Simulation summary

BeMnSiO$_{5}$H in P2$_{1}$/c by r2SCAN -> site magnetic moment (max.) 3.22 Bohr magnetons, magnetisation μ$_{0M}$ 0.00 T, FM stabilisation energy against the most favourable competing order -17 meV per magnetic atom
CuCrTiO4 in P21/m by r2SCAN+U -> site magnetic moment (max.) 2.45 Bohr magnetons, magnetisation μ$_{0M}$ 0.00 T, FM stabilisation energy against the most favourable competing order -2 meV per magnetic atom
SrMnFe4O8 in P-31m by r2SCAN+U (remark: the magnetic order is undecided) -> site magnetic moment (max.) 4.21 Bohr magnetons, magnetisation μ$_{0M}$ 0.33 T, FM stabilisation energy against the most favourable competing order -325.6 meV per magnetic atom
Mn$_{6}$NaN$_{9}$ in P$\bar{6}$2m by r2SCAN -> site magnetic moment (max.) 1.43 Bohr magnetons, magnetisation μ$_{0M}$ 0.00 T, unsigned degree of spin polarisation at E$_{F}$ 0.00 %, FM stabilisation energy against the most favourable competing order -104 meV per magnetic atom
LaBiFe2O6 in R3 by HSE06 -> site magnetic moment (max.) 3.98 Bohr magnetons, magnetisation μ$_{0M}$ 0.00 T, FM stabilisation energy against the most favourable competing order -211 meV per magnetic atom
Ni$_{2}$V$_{3}$N in P4$_{1}$32 by r2SCAN (remark: the magnetic order is undecided) -> site magnetic moment (max.) 0.19 Bohr magnetons, magnetisation μ$_{0M}$ 0.00 T, unsigned degree of spin polarisation at E$_{F}$ 0.00 %, FM stabilisation energy against the most favourable competing order 0.0 meV per magnetic atom
Ca2RuO5 in P-1 by r2SCAN (remark: the magnetic order is undecided) -> site magnetic moment (max.) 1.15 Bohr magnetons, magnetisation μ$_{0M}$ 0.22 T, unsigned degree of spin polarisation at E$_{F}$ 100 %, FM stabilisation energy against the most favourable competing order 4 meV per magnetic atom
CoCr$_{2}$Sc in Cm by r2SCAN (remark: the magnetic order is undecided) -> site magnetic moment (max.) 2.65 Bohr magnetons, magnetisation μ$_{0M}$ 0.00 T, unsigned degree of spin polarisation at E$_{F}$ 0.00 %, FM stabilisation energy against the most favourable competing order -151 meV per magnetic atom